First-principles data

Q: What does HSE06 (relaxed in HSE06) give for the F_O defect in a-In-Zn-O (In/Zn = 5/1) (O site, original bond lengths 2.07 Å (Zn) and 2.16, 2.19, 2.33 Å (In), Fermi energy at the CBM, relative to ½F₂ and ½O₂) (remark: a learned potential made the glass; not checked against measurements; one site in one model)?
A: The E^f (q = +1) is -1.33 eV.

Q: What does HSE06 (relaxed in HSE06) give for interstitial O in amorphous In-Ga oxide (In:Ga = 2:1) (at a site where it rests at charge 0 as a peroxide ion, with O bonded to In at 2.18 Å, In at 2.23 Å, In at 2.26 Å, and O bonded to In at 2.17 Å, In at 2.43 Å, In at 2.56 Å, Fermi level at the conduction band minimum, against ½O2) (remark: a learned potential made the glass; not checked against measurements, and a related check on crystals missed; one site in one model)?
A: The E^f (q = 0) is 1.14 eV, the E^f (q = -1) is 0.78 eV and the E^f (q = -2) is -0.47 eV.

Task: estimate the r²SCAN result for a molecule of O₂ occupying an interstice of the amorphous InGaZnO₄ network (cavity-adjacent site, triplet η¹-O₂ on In when q = 0, r(In–O) = 2.62 Å, terminal O not metal-coordinated, EC − EF = 0, relative to O₂(g)) (remark: a learned potential made the glass; not checked against measurements, and a related check on crystals missed; without dispersion; one site in one model; includes a lasting rearrangement of the glass).
Answer: E^f (q = -2) -0.73 eV

Q: What does optB88-vdW//rev-vdW-DF2 give for star-C4 adsorbed on Co/Si-terminated CoSi(100) (star-C4: three bare carbon atoms around a fourth) (remark: the same calculation in rev-vdW-DF2 missed its lab check)?
A: The reaction energy of formation from gaseous CH₄ and gaseous H₂ is 8.26 eV.

Q: What does optB88-vdW//rev-vdW-DF2 give for atomic N adsorbed on Ir(211) precovered with 11.0 F per nm² (1.09 nm² cell) (remark: the same calculation in rev-vdW-DF2 missed its lab check on clean surfaces; the layer rearranges into a higher form than its reference, and a lower one may exist)?
A: The reaction energy of formation from gaseous NH₃ and gaseous H₂ is 1.63 eV and the change in adsorption energy relative to the clean surface (positive = weaker binding) is 1.45 eV.

Task: estimate the RPBE//rev-vdW-DF2 result for Ru(101̄5) with adsorbed CCHCHCHCH(C)O (remark: the same calculation in rev-vdW-DF2 missed its lab check).
Answer: formation energy (gas-phase references: CH₄, H₂O, H₂) 7.52 eV

Q: What does HISS give for O interstitial near the amorphous Al₂O₃/amorphous InGa₃Zn₂O₈ interface (0.9 Å into the amorphous InGa3Zn2O8 from interface 2, bonded to 1 Al + 1 Ga + 1 O at charge +2, bonded to 1 Ga + 1 In + 1 Zn at charge -2, Fermi level at the VBM of amorphous InGa3Zn2O8, against O2 molecules) (remark: one site in one model; not checked against measurements)?
A: The defect formation energy E_f for q = +2 is -1.50 eV, the defect formation energy E_f for q = +1 is -0.01 eV and the defect formation energy E_f for q = 0 is 1.05 eV.

Q: What does HSE06 give for molecular O₂ trapped interstitially in an amorphous In/Ga/Zn oxide, In:Ga:Zn = 1:3:6 (cavity-adjacent site, triplet η¹-O₂ on Zn when q = 0, r(Zn–O) = 2.43 Å, terminal O not metal-coordinated, EC − EF = 0, relative to O₂(g)) (remark: a learned potential made the glass; not checked against measurements, and a related check on crystals missed; without dispersion; one site in one model)?
A: The E^f (q = 0) is 1.01 eV, the E^f (q = -1) is 0.06 eV and the E^f (q = -2) is -0.24 eV.